r²SCAN gives Sr2Au3GaGe4 (space group P-4m2) a main component Vzz of the EFG tensor at Sr of 2.78 ×10²¹ V/m², an asymmetry parameter of the electric field gradient at Sr of 0.44, an absolute value of eQV_zz/h at the strontium nucleus of 20.5 MHz, a highest ν_NQR(Sr) of 3.37 MHz, a main component Vzz of the EFG tensor at Ga of -5.75 ×10²¹ V/m² and an asymmetry parameter of the electric field gradient at Ga of 0.00. r²SCAN gives Zr2VRh5 (space group Pbam) a main component Vzz of the EFG tensor at Zr of -0.92 ×10²¹ V/m², an asymmetry parameter of the electric field gradient at Zr of 0.82, an absolute value of eQV_zz/h at the zirconium nucleus of 3.91 MHz, a highest ν_NQR(Zr) of 1.07 MHz, a main component Vzz of the EFG tensor at V of -2.64 ×10²¹ V/m² and an asymmetry parameter of the electric field gradient at V of 0.94. r²SCAN predicts that CsPtSn2 (space group Cmcm) has a main component Vzz of the EFG tensor at Cs of -8.02 ×10²¹ V/m², an asymmetry parameter of the electric field gradient at Cs of 0.78, an absolute value of eQV_zz/h at the cesium nucleus of 0.665 MHz, a highest ν_NQR(Cs) of 0.133 MHz, a main component Vzz of the EFG tensor at Sn of -2.06 ×10²¹ V/m² and an asymmetry parameter of the electric field gradient at Sn of 0.51. r2SCAN+rVV10 gives AgCrO4 (space group P21/c) a main component Vzz of the EFG tensor at Ag of -10.0 ×10²¹ V/m², an asymmetry parameter of the electric field gradient at Ag of 0.87, a main component Vzz of the EFG tensor at Cr of -2.05 ×10²¹ V/m², an asymmetry parameter of the electric field gradient at Cr of 0.77, an absolute value of eQV_zz/h at the chromium nucleus of 7.44 MHz and a highest ν_NQR(Cr) of 4.07 MHz.